First-principles data

(112̄0)-oriented N2 Ti1 W1 surface in P3m1, no. 156, film thickness 4.6 Å by HSE06 (remark: doubtful) → electron affinity 3.29 eV
(112̄0)-oriented As1 Ga3 In2 Sb4 surface in R3m, no. 160, film thickness 6.6 Å by LDA → electron affinity 4.58 eV
SrAgTeF in P4/nmm, (100) surface, 10.7 Å film by HSE06 → electron affinity 2.34 eV
(010)-oriented Hg3 S2 Se1 surface in Cmc2₁, no. 36, film thickness 7.3 Å by PBEsol → electron affinity 4.81 eV
Ag2GeTe3 in Cc, (010) surface, 6.7 Å film by HSE06 → electron affinity 4.48 eV
Hf4S5SeTe2 in Pm, sheet, 2 layers by SCAN+rVV10 (remark: doubtful) → electron affinity 4.94 eV
(112̄0)-oriented Ba2 Cu1 Li1 P2 surface in P6̄m2, no. 187, film thickness 4.3 Å by HLE16 → electron affinity 1.53 eV
(110)-oriented Be1 Hg1 S2 surface in I4̄2d, no. 122, film thickness 5.8 Å by TASK → electron affinity 3.42 eV